Computed values

r²SCAN+D4 run on Al6 As3 P1 Sb2 (P3m1, trigonal), neutral V_Al (site 5 of 6), calculated in a cell of 48 atoms (remark: doubtful) finished: total spin magnetic moment of the cell = 0.333 μ_B, largest on-site spin moment = 0.070 μ_B
DFT (LDA) run on Ba1 Cu1 Pd1 Sb2 (P4/nmm, tetragonal), (1 0 0) slab, 9.3 Å thick layer finished: work function φ = 4.0 eV
DFT-PBEsol run on Hg2 Mg1 S1 Se2 (Cmc2₁, orthorhombic), In_Hg, 1 out of 12 (remark: doubtful: it relaxed to a cell whose proportions differ from the given one's by over 8%) finished: calculated largest spacing between adjacent energy levels near the Fermi level = 0.347 eV, calculated energy gap between occupied and unoccupied states = 0.000 eV
DFT-r2SCAN run on Ag2 Au1 Sn1 (I4̄m2, tetragonal), Cd_Au, 1 out of 8 (remark: doubtful) finished: substitution energy = 0.5 eV
PET-OMat-S (machine-learned potential) run on Ce2 In1 Pt2 (P4/mbm, tetragonal) finished: volume = 23 Å^3/atom
DFT-PBEsol run on Au1 Mg3 Pd2 Sc3 (P6̄2m, hexagonal), (101̄0) slab, 18.7 Å thick layer finished: surface energy per unit area = 1.3 J/m²
optB86b-vdW run on Al5 Co4 Nb1 (P4/mmm, tetragonal), (1 1 0) slab, 8.0 Å thick layer finished: mean density of states in a window of roughly ±0.2 eV centred on EF = 0.709 states/eV per atom
r²SCAN+D3(BJ) run on S2 Ta1 (R3̄m, rhombohedral), Zn_Ta, 1 out of 8 finished: mean density of states in a window of roughly ±0.4 eV centred on EF = 0.353 states/eV per atom
HISS run on F6 Sr1 Zn2 (C2/m, monoclinic), (0 1 0) slab, 6.0 Å thick layer finished: ionization energy = 9.5 eV
rVV10 run on InSiTe3 (P-31m), Rh substituting for Si, 1 in 6 finished: calculated energy gap between occupied and unoccupied states = 0.000 eV
DFT-HSE06 run on Al1 Ga5 Ti8 (C2/m, monoclinic) finished: mean density of states in a window of roughly ±0.4 eV centred on EF = 0.365 states/eV per atom, ΔH_mix relative to Ti₄Al₃ (P6/mmm) and Ti₄Ga₃ (P6/mmm) = -5.037 meV atom⁻¹
DFT-HSE06 run on Ru1 V3 (Fm3̄m, cubic), neutral Vac_V (next to 4 Ru and 4 V), calculated in a cell of 32 atoms finished: mean density of states in a window of roughly ±0.4 eV centred on EF = 0.575 states/eV per atom
DFT-PBEsol run on BaPtPdAl2 (Cmme), (110) surface, 8.9 Å film finished: mean density of states in a window of roughly ±0.2 eV centred on EF = 0.519 states/eV per atom
WC run on Cd2 Hg2 Se1 Te3 (Pm, monoclinic), Mn_Cd (next to 1 Se and 3 Te), 1 out of 8 (remark: doubtful: the moment doesn't fit the electron count, so bands are partly filled on this k-mesh) finished: calculated energy gap between occupied and unoccupied states = 0.000 eV
DFT-HSE06 run on Ga2 Ge1 In2 Sn1 Te6 (Amm2, orthorhombic) finished: calculated bandgap energy = 0.0 eV
HISS run on Cu3 In1 O2 (Cmce, orthorhombic), (0 1 0) slab, 11.0 Å thick layer finished: calculated direct band gap = 1.135 eV
DFT-PBEsol run on Al2 Co1 Ni2 (R3̄m, rhombohedral) finished: net magnetization = 0.1 μB per atom
EAM (force field) run on Ag1 Pd2 Ti2 (P4/mbm, tetragonal) finished: volume = 18 Å^3/atom
DFT-PBEsol run on La2 O5 Te2 Zr2 (I4/mmm, tetragonal), neutral V_O (4-fold site), 33-site supercell, all Δμ = 0 relative to the elemental phases finished: E_form = 6.3 eV
vdW-DF3-opt1 run on O1 P1 Sc1 Sr1 (Pmc2₁, orthorhombic) finished: calculated largest spacing between adjacent energy levels near the Fermi level = 1.338 eV, calculated energy gap between occupied and unoccupied states = 1.338 eV
BEEF-vdW run on Al2 Co1 Ir2 Mn1 Ti2 (P4̄m2, tetragonal), Fe_Mn, 1 out of 4 (remark: doubtful: it includes the strain energy of another functional's geometry) finished: substitution energy = -0.2 eV
DFT-r2SCAN run on Al1 Fe1 Mn1 Mo1 (P4mm, tetragonal) finished: mean density of states in a window of roughly ±0.4 eV centred on EF = 0.466 states/eV per atom
r²SCAN+D3(BJ) run on O1 S1 Se6 Si4 (Cm, monoclinic) finished: formation energy per atom = -0.8 eV atom⁻¹
DFT-PBEsol run on Ca1 Mn1 O1 S1 (Cmc2₁, orthorhombic) (remark: not the ground state) finished: largest on-site spin moment = 3.872 μ_B